DFT results

C6H5Br3Se (C2/c), (021)-oriented surface, terminated by H (out of HBr), with half a layer of C2H2Br2, H, C, C, Br (out of HBr) and H beneath
functional: r²SCAN+rVV10
outer atoms move out from slab middle (H): -0.22 Å

A15 Mo3Pt (Pm-3n), (110) surface, ending in half a plane of Mo over Mo and Pt
functional: r2SCAN
work function: 4.21 eV

Gd3CdAlS7 (P6_3), (10-10)-oriented surface, terminated by half a layer of Cd, with S beneath
functional: r2SCAN
empty surface states below conduction bottom: 0.13 eV
tensile surface stress averaged over directions: 0.1 N/m

BaF4 (P2_1/m), (010)-oriented surface, BaF4-terminated, with BaF4 beneath
functional: r2SCAN
outer atoms move out from slab middle (Ba): -0.17 Å

MgZnSe2 (Pmc2_1), Se interstitial (Se(i)), in the growth that favours it most
functional: r²SCAN+rVV10 with HSE06 band edges
remark: further charges may be stable
formation energy with Fermi level in mid gap: 1.15 eV

Cu2HfSe3 (C2/m)
functional: r²SCAN with HSE06 band edges
p type limit above valence band: 0.07 eV
n type limit below conduction band: 0.64 eV

La2RhBi4 (P-4m2), (101)-oriented surface, terminated by half a layer of Bi, with Bi and La beneath
functional: r²SCAN+rVV10
work function: 3.99 eV

Rb2YScTe4 (P2/m), Sc vacancy (V(Sc))
functional: HSE06
transition level above valence band (-1/-3): 0.81 eV
transition level below conduction band (-1/-3): 0.96 eV

YZn5 (P6/mmm), (0001)-oriented surface, terminated by 3 Zn, with YZn2 beneath
functional: r2SCAN
work function: 4.79 eV

Mn2TiO6 (P-31m), (10-11)-oriented surface, O-terminated, with O and Mn beneath, from the bulk band edges
functional: r²SCAN+U
ionization energy: 7.52 eV

BeP2O6 (C222_1), (100)-oriented surface, terminated by half a layer of O, with half a layer of P, 2 O, half a layer of O and Be2P beneath, from the bulk band edges
functional: HSE06
electron affinity: 1.93 eV

thortveitite (Sc2Si2O7) (C2/m), Zr on Sc's site
functional: r²SCAN with HSE06 band edges
unpaired electrons (charge +1): 0.00
unpaired electrons (charge 0): 1

DyAsTe (Pnma), (001)-oriented surface, Dy-terminated, with Te beneath
functional: r2SCAN
surface energy: 0.87 J/m2

Al4Sb3As (P-43m), (210) surface, ending in half a plane of Al over Al and SbAs
functional: r²SCAN+rVV10
work function: 4.45 eV

diamond (C), substitutional Mg (Mg(C))
functional: HSE06
net spin moment (charge +1): 3 μB
net spin moment (charge 0): 2 μB
net spin moment (charge -1): 1 μB
net spin moment (charge -2): 0 μB

YNi4B (P6/mmm), (10-11)-oriented surface, Ni-terminated, with Ni and 2 Ni beneath
functional: r2SCAN
work function: 4.57 eV

Sr3AlAs3 (Cmce), Al/Sr site exchange, charge: 0
functional: r²SCAN+rVV10
energy to exchange two nearby atoms: 3.39 eV

La4Si2O7Se3 (I4_1/amd), La vacancy (V(La)), site 16h at 0 0.01 0.33
functional: DD-RSH-CAM
transition level above valence band (-1/-3): 1.09 eV
transition level below conduction band (-1/-3): 2.80 eV

rhombohedral BN
functional: r²SCAN+rVV10
formation energy: -1.41 eV/atom
lab value: formation enthalpy -247.6 kJ/mol, or -1.283 eV/atom (r-BN (rhombohedral), 298 K, derived from measured w-BN to r-BN transformation enthalpy, transformation enthalpy calorimetry)

MgZnTe2 (I-42d), Li on Zn's site, in the growth that favours it most
functional: r²SCAN+rVV10 with HSE06 band edges
remark: further charges may be stable
formation energy with Fermi level in mid gap: -0.05 eV

zinc-blende BeSe, (110)-oriented surface, BeSe-terminated, with BeSe beneath, from the bulk band edges
functional: HSE06
electron affinity: 2.98 eV

SrPd5 (P6/mmm), (10-11)-oriented surface, SrPd2-terminated, with Pd beneath and, on the other side, Pd-terminated, with Pd and Pd beneath
functional: r2SCAN
mean surface energy: 1.45 J/m²
mean tensile surface stress averaged over directions: 1.3 N/m

Mg2BrCl3 (R-3m), interstitial Mg
functional: r²SCAN+rVV10 with HSE06 band edges
remark: further charges may be stable
emission width at 300 K (hole capture at charge +1): 0.56 eV

Sr2ZnHfS5 (Cmc2_1), (100)-oriented surface, Sr2ZnHfS5-terminated, with Sr2ZnHfS5 beneath
functional: r2SCAN
surface energy: 0.84 J/m2